{"compound": "hexagonal La2CuSiSe", "space_group": "P63/mmc", "method": "r²SCAN", "theoretical density [g/cm^3]": 6.12, "energy relative to the most stable decomposition products [meV per atom]": -49, "cohesive energy per atom [eV per atom]": 5.16, "total density of states (TDOS) at EF [per eV per atom]": 0.53}
{"compound": "trigonal zirconium titanium telluride (ZrTiTe4)", "space_group": "P-3m1", "method": "r²SCAN+D4", "theoretical density [g/cm^3]": 6.11, "energy relative to the most stable decomposition products [meV per atom]": 11, "total density of states (TDOS) at EF [per eV per atom]": 0.33}
{"compound": "rhombohedral strontium mercury titanium oxide (SrHg3Ti4O12)", "space_group": "R-3", "system": "gap: HSE06, wavelength: 450, thickness: 500", "method": "r²SCAN with independent particles and HSE06's gap, at 450 nm", "sub-direct-gap refractive index n(450 nm)": 2.66, "birefringence Δn at 450 nm for a photon energy below the direct gap": 0.011}
{"compound": "monoclinic nickel iridium germanide (NiIr3Ge4)", "space_group": "Pm", "system": "(10-1) facet, no spin", "method": "r²SCAN", "surface energy σ [J/m²]": 1.70}